Computed values

crystal & case & theory & remark & reaction energy (from the separated reactants to the adsorbed products) [eV] \\
\hline
bare C54-phase TiSi$_2$(001) & reaction Hf(NMe2)4 → C8H23HfN4* + H* (by C-H scission; Hf(NMe2)4 = tetrakis(dimethylamido)hafnium) at a full inhibitor layer of acetylacetone (enol) (bound by Hacac → C5H7O2* + H*; 2.6 per nm²), 1.57 nm² cell & optB88-vdW//r2SCAN+rVV10 & not checked against measurements; other bonds change too; the slab has a lower form & -0.53 \\